Task: estimate the r²SCAN+rVV10 result for a surface O atom (bonded to 2 Si; 2.4 Å below the surface's top heavy atom; one of 8 alike) of CH3-terminated α-cristobalite SiO2(101) (4.9 Si-CH3/nm²).
Answer: length of the shortest oxygen–silicon bond 1.62 angstrom and O-Si bond length (max) 1.63 angstrom

Q: What does r²SCAN+rVV10 give for cubic rocksalt (B1) AlN with calcium and zirconium substituting 8.33% and 8.33% of the cations, respectively (zero stress, one Al40Ca4Zr4N48 special quasirandom structure (SQS)) (remark: not checked against measurements)?
A: The a-axis lattice parameter is 4.181 angstrom.

Q: What does HSE06 on r²SCAN geometries give for an O atom (bonded to 2 In and 2 Ga; 3.17 Å from the defect) at an O vacancy holding one H (charge +1; as H on metal; the missing O was bonded to 1 In, 1 Ga and 1 Zn; nearest metals Zn at 1.8 Å, Ga at 2.2 Å, In at 2.2 Å, Ga at 3.2 Å and Zn at 3.7 Å) in low-density amorphous structure of InGaZnO4 at 4.75 grams per cubic centimetre (remark: such values missed their lab check; a learned potential made the glass)?
A: The C_Q(¹⁷O) is 3.78 MHz.

Task: estimate the r2SCAN result for a Ga atom (neighbours O at 1.86, 1.86 and 1.87 Å; H at 1.53 Å; nearest metal Zn at 2.88 Å; 1.53 Å from the defect) at interstitial H (charge -1; as H on metal; nearest metals Ga at 1.5 Å, Ga at 2.3 Å, Zn at 2.5 Å, Zn at 3.0 Å and Ga at 3.1 Å) in amorphous In-Ga-Zn oxide (In:Ga:Zn = 1:1:4) (remark: such values missed their lab check; a learned potential made the glass; usually not the lowest form at this charge).
Answer: ⁷¹Ga C_Q -24.1 MHz and electric field gradient asymmetry parameter 0.21

Q: What does r²SCAN-D4//ωB97X-D3(BJ) give for the gas-phase dissociative ionization e⁻ + Cu(acac)(CNMe) → Cu(CNMe)⁺ + acac + 2 e⁻ (CNMe: methyl isocyanide, acac: acetylacetonato) (remark: not checked against measurements)?
A: The minimum energy thermochemically required for the reaction at 0 K is 10.36 eV.

Task: estimate the ωB97M-V/SMD//B3LYP-D4 result for the first transition state in the aqueous cleavage of the Si-Si bond of SiF-Si at a corner of a ten-atom cage cut from silicon and capped with H, as on a (111) face (a cluster model of silicon) by F⁻ (3 further explicit waters, etchant at 1 mol/L, associative path; at this point: Si-F forms).
Answer: Si-Si WBO (bond to leaving group) 0.95, partial charge on the central Si from IAO population analysis 0.69 e, intrinsic atomic orbital (IAO) charge of the departing silicon 0.20 e and Wiberg bond index of the forming Si–F bond 0.17

Q: What does HSE06 give for Zn substituting for Zr (Zn_Zr) in monoclinic ZrO2 (most stable configuration of each charge state) (remark: not checked against measurements)?
A: The ΔE_form at ε_vol = -1.5% (hydrostatic), q = -2, EF at VBM is 45 meV, the ΔE_form at ε_vol = +1.5% (hydrostatic), q = -2, EF at VBM is -19 meV, the strain-induced shift in formation energy under -2% in-plane biaxial strain on (001), q = -2, EF = E_VBM is 197 meV, the strain-induced shift in formation energy under +2% in-plane biaxial strain on (001), q = -2, EF = E_VBM is -144 meV, the ΔEf (q = -2, EF = E_VBM) at -1% strain under uniaxial stress along [100] is 77 meV and the ΔEf (q = -2, EF = E_VBM) at +1% strain under uniaxial stress along [100] is -77 meV.

Task: estimate the DD-RSH-CAM result for P on Be's site in wurtzite BeO (P63mc) (remark: a charge may not be stable).
Answer: 0–0 transition energy for hole capture starting from charge state 0 7.28 eV, relaxation energy for hole capture in charge state 0 2.71 eV, mean phonon energy Eph for capture of a hole by the 0 charge state 68 meV, S (Huang–Rhys, lower bound) for h⁺ capture at q = 0 40.0, classical hole capture barrier (q = 0) 1.93 eV and Eem (radiative h⁺ capture, initial charge 0) 4.58 eV

Task: estimate the ωB97M-V/SMD//B3LYP-D4 result for the fifth transition state in the aqueous cleavage of the Si-N bond of Si(NH2)2F-NHSiH3 (a cluster model of silicon nitride) by water (helped by H2SO4) (3 further explicit waters, etchant at 1 mol/L, its parts already together, associative path; at this point: 2 H transfers).
Answer: Wiberg index of the scissile Si–N bond to the leaving group 0.59, partial charge on the central Si from IAO population analysis 1.78 e and intrinsic atomic orbital (IAO) charge of the departing nitrogen -1.14 e

Task: estimate the r²SCAN on r²SCAN+rVV10 geometries result for an isolated slab with 8 metal-atom layers built from bulk ferroelectric Pca21 HfO2 in the (011) orientation (polar axis c, with 1 × (O²⁻ added on the positive face and O²⁻ taken off on the negative face) per 37 Å² cell) (remark: not checked against measurements).
Answer: bulk energy difference ΔE, parent phase minus monoclinic (P21/c) phase 61.7 meV per cation

Task: estimate the ωB97M-V//PBE0-D3(BJ) result for the gas-phase reaction TaCl2(NH2)3 → TaCl2(NH2)2 + NH2 (remark: not checked against measurements).
Answer: BDE at 298 K 349.7 kJ/mol, ΔGr at 298 K and 1 bar 296 kJ/mol, ΔGr at 500 K and 1 bar 261 kJ/mol and ΔGr at 700 K and 1 bar 227 kJ/mol

Q: What does transition-state theory on CCSD(T)//PBE0-D3(BJ) give for the gas-phase reaction Sb(SiMe3)3 + NH3 → Sb(SiMe3)2(NH2) + SiHMe3 (remark: not checked against measurements; the barrier from the reactants' complex may be much higher)?
A: The log10(k_obs/s⁻¹) under pseudo-first-order conditions, 100 Pa co-reactant, 200 °C is -24.1, the log10(k_obs/s⁻¹) under pseudo-first-order conditions, 100 Pa co-reactant, 300 °C is -19.4 and the log10(k_obs/s⁻¹) under pseudo-first-order conditions, 100 Pa co-reactant, 400 °C is -16.1.

Task: estimate the r²SCAN-D4//ωB97X-D3(BJ) result for the gas-phase dissociative ionization e⁻ + PtMe(cod) → PtMe⁺ + cod + 2 e⁻ (cod: 1,5-cyclooctadiene) (remark: not checked against measurements; lacks the spin-orbit correction).
Answer: minimum energy thermochemically required for the reaction at 0 K 11.58 eV

Q: What does scalar-relativistic MP2 give for an isolated neutral Xe–Re atom pair (head-on impact, CM-frame energies, lowest electronic state obtained) (remark: not checked against measurements; lacks spin-orbit coupling, which matters here)?
A: The closest-approach distance at 1 eV is 2.669 angstrom, the closest-approach distance at 3 eV is 2.259 angstrom, the closest-approach distance at 10 eV is 1.898 angstrom, the closest-approach distance at 30 eV is 1.600 angstrom and the closest-approach distance at 100 eV is 1.292 angstrom.

Q: What does ωB97X-D3(BJ) give for the transition state of the gas-phase reaction Ru(C2H5)Cp(CO) + Si(OH)(NH2)3 → RuH(OSi(NH2)3)(C2H5)Cp(CO) (singlet path; second reactant: a molecular model of a silanol on nitride; surface modeled: silicon nitride)?
A: The r(H–O) for the bond being broken is 1.46 angstrom, the H-O Mayer bond order (breaking bond) is 0.21, the r(Ru–H) for the bond being formed is 1.59 angstrom, the Ru–H Mayer bond order (forming bond) is 0.64, the r(Ru–O) for the bond being formed is 2.12 angstrom and the Ru–O Mayer bond order (forming bond) is 0.45.

Q: What does r²SCAN on r²SCAN+rVV10 geometries give for a Cl atom (bonded to 3 F, and to N of the surface) of intact adsorbed ClF3 on β-Si3N4(0001) termination carrying 6.0 NH2 + 6.0 NH per nm² (coverage 0.67 × 10¹⁴ cm⁻²) (remark: at best metastable, as a reacted form is lower; less sure, as electrons probably drifted into a level that the hole pulls down)?
A: The Bader charge of Cl with the core hole (hole charge included) is 1.01 e and the increase in the adsorbate's Bader electron population with the core hole (an overestimate of the charge transfer) is 0.56.